First-principles data

compound & space group & case & method & remark & result \\
\hline
indium gallium zinc oxide & R3m, no. 160 & Y-for-In substitution & hybrid DFT (HSE06) & this charge state isn't settled & distance from the Y atom to its nearest neighbour, O (charge 0) 2.24 Å; displacement of the Y atom from the lattice site (charge 0) 0.14 Å \\
monoclinic hafnia & - & P-for-Hf substitution, charge +1, P relaxed off the site, no free-carrier scattering, 1e20 defects/cm³, axes a < b < c & PBEsol (partly with r2SCAN force constants) + T-matrix and Boltzmann transport & the same calculation in r2SCAN missed its lab check on dopants that give free carriers; the defect's scattering is probably a little low; the host's anharmonic force constants fit less well than usual & lattice thermal conductivity at 300 K (along a) 8.78 W/(m K); lattice thermal conductivity at 300 K (along b) 9.84 W/(m K); lattice thermal conductivity at 300 K (perpendicular to a and b) 7.84 W/(m K) \\